Simulation summary

non-crystalline In-Ga oxide of metal composition In:Ga = 3:1, O atom (bonded to 1 In and 2 Ga; 2.74 Å from the defect) at an O vacancy (charge +2; the missing O was bonded to 2 In and 1 Ga; nearest metals In at 2.4 Å, In at 2.5 Å, Ga at 3.0 Å, In at 3.2 Å and Ga at 3.4 Å) by LAK on r2SCAN geometries (remark: such values missed their lab check; a learned potential made the glass) => quadrupole coupling C_Q of ¹⁷O 4.76 MHz
MgAl2O4 with an amorphous structure, reaction Mg-O + H2O → Mg-OH + H-O of one molecule with one Mg-O bond, at one 2.2 Å bond picked as typical, with the attacked Mg bonded to 5 O, and the leaving O to 2 Al and 2 Mg at angles of 90°, 95° and 106° to the bond, with the molecule beside it, before it reacts by r2SCAN+rVV10 (remark: a learned potential made the glass; other bonds change too) => distance from the attacked Mg to the leaving O 3.25 Å, distance from the attacked Mg to the molecule's O 2.24 Å, distance from the molecule's O to the transferred H 1.03 Å, distance from the leaving O to the transferred H 2.75 Å
P42/nmc-phase ZrO2 whose cation sites are 6.25% Al and whose anion sites are 3.12% F, stress-free, Zr30Al2O62F2 SQS supercell, one configuration by DFT-LDA (remark: not checked against measurements) => theoretical band gap (counting any defect levels) 4.08 eV
perovskite-type SrTiO3 in which calcium replaces 4 of the strontium atoms in 8 formula units, one quasi-random cell, (001) film at -2% biaxial strain, space group P42mc, pseudocubic axes a ≤ b by PBEsol on r2SCAN+rVV10 geometries (remark: not checked against measurements; for one orientation of the dopants) => mean Born effective charge of Ti along a 6.67 e, mean Born effective charge of Ti along b 6.67 e, mean Born effective charge of Ti along c 5.11 e, mean Born effective charge of O along a -3.06 e, mean Born effective charge of O along b -3.06 e, mean Born effective charge of O along c -2.58 e
substitutional Ti on the Ru site at the Σ5(310)[001] symmetric tilt grain boundary of CsCl-type RuAl, solute coverage of 3.55 nm⁻² by r2SCAN + Landauer transport (remark: this method missed its lab check on pure metals' clean boundaries; may not be converged) => specific resistance added to the clean boundary's 0.3 fΩ m², specific resistance 2.70 fΩ m², mean electron reflection probability 77.9 %, Landauer conductance per area 0.2889 ×10¹⁵ S/m²
ZrAs2 [Pnma], r2SCAN structure, axes b < a < c by r2SCAN + spin-orbit coupling => ballistic conductance per area (across the (001) plane) 0.0575 ×10¹⁵ S/m², ballistic conductance per area (across the (100) plane) 0.129 ×10¹⁵ S/m², ballistic conductance per area (across the (010) plane) 0.0968 ×10¹⁵ S/m², ballistic conductance per area (across the (110) plane) 0.110 ×10¹⁵ S/m², ballistic conductance per area (across the (101) plane) 0.112 ×10¹⁵ S/m², ballistic conductance per area (across the (011) plane) 0.0941 ×10¹⁵ S/m²
the gas-phase dissociation SiMe(OSiH3) → Si(OSiH3) + CH3 by ωB97M-V//ωB97X-D3(BJ) (remark: not checked against measurements) => bond dissociation energy at 0 K 3.23 eV
TiSi2 [Fddd], Cl_i migration, at rest Cl takes a site of Si and pushes that atom out, with a the shortest axis and c the longest, at the highest saddle for diffusion within the (010) plane, Cl next to 6 Si and 2 Ti, host Si displaced off the lattice sites by r²SCAN => vibrational energy ħω of Cl in the fixed host (lower of two modes across the path) 30 meV, vibrational energy ħω of Cl in the fixed host (higher of two modes across the path) 45 meV
clean Ru(0001), Mo atom (in ClMoO; bonded to O and Cl, and to 2 Ru of the surface) of reacted MoOCl4 (split into ClMoO (on Ru) and 3 × Cl (on Ru)), adsorbed at an areal density of 0.99/nm² by RPBE ΔSCF on r2SCAN+rVV10 geometries (remark: its lab check passed, but had no case like this; its calibration, in a metal, may not carry over; other products may be lower; less sure for a transition metal in a compound) => core-level Mo 3d5/2 binding energy (from the Fermi level, calibrated to one measured line) 228.52 eV
wurtzite AlN with In on 8.33% of the cation sites and La on 8.33% of the cation sites, stress-free, one quasi-random Al40In4La4N48 cell by GGA-PBEsol (remark: not checked against measurements) => lattice constant a 3.215 Å, lattice constant c 5.145 Å
cubic diamond (C), platinum at a substitutional site (Pt_C), 1 × 10^20 defects per cm^3, each with charge -1 and 3 unpaired electrons, no phonon scattering by free carriers by HSE06 (partly with r2SCAN force constants) + T-matrix and Boltzmann transport (remark: the same calculation in r2SCAN missed its lab check on dopants that give free carriers; leaves out scattering by the defect's spin or reorientation; from a small supercell, whose images affect the defect strongly) => lattice thermal conductivity at 200 K 515 W/(m K), lattice thermal conductivity at 400 K 468 W/(m K), lattice thermal conductivity at 600 K 430 W/(m K)
zinc-blende BP [F-43m], Cl on P's site by r2SCAN with HSE06 band edges => transition level above valence band (+2/+1) 0.69 eV, transition level below conduction band (+2/+1) 1.27 eV, transition level above valence band (+1/0) 1.47 eV, transition level below conduction band (+1/0) 0.50 eV
wurtzite GaN doped with 41.7% Sc on the cation sites, (0001) film, 0% biaxial strain, one Ga28Sc20N48 SQS, lowest-barrier unconstrained switching path found, 48 f.u. by r2SCAN+rVV10 (remark: not checked against measurements) => switching barrier 74.8 meV per formula unit
α-quartz SiO2 [P3221], zirconium–vacancy defect pair (Zr_Si–Vac_Si), charge -1, spin 1/2, about C1 symmetry, nucleus: Si with 4 O at 1.61 Å, 3.26 Å from the atom with the most spin by HSE => net spin on the atom (in its Voronoi cell) 0.000 electrons
BaRu3Sn6 [Cmcm], DFT-r2SCAN optimised structure, c_0 < a_0 < b_0 by HSE06 + Boltzmann transport with a constant mean free path (remark: not checked against measurements) => transverse orbital magnetoresistance Δρ/ρ (averaged over three axes, with field times mean free path at 100 T nm) 2.2 %, transverse orbital magnetoresistance Δρ/ρ (averaged over three axes, with field times mean free path at 1000 T nm) 76 %, longitudinal orbital magnetoresistance Δρ/ρ (averaged over three axes, with field times mean free path at 100 T nm) 0.63 %, longitudinal orbital magnetoresistance Δρ/ρ (averaged over three axes, with field times mean free path at 1000 T nm) 13 %
amorphous InGaZnO4 with 6.9 OH per nm², surface O atom (bonded to H and Ga, and to Ga of the adsorbate; donating an H bond to O; 0.2 Å below the adsorbate-free surface's top heavy atom) beside intact adsorbed GaEt3, coverage 0.86 per nm² by PBEsol ΔSCF on r2SCAN+rVV10 geometries (remark: its lab check passed, but had no case like this; one small patch, and a learned potential made the glass; the surface is metastable, as it has a lower form) => core-level O 1s binding energy (from the vacuum level of the adsorbate-free surface, calibrated to one measured line) 536.62 eV, core-level O 1s binding-energy shift (relative to the substrate's own line) 1.97 eV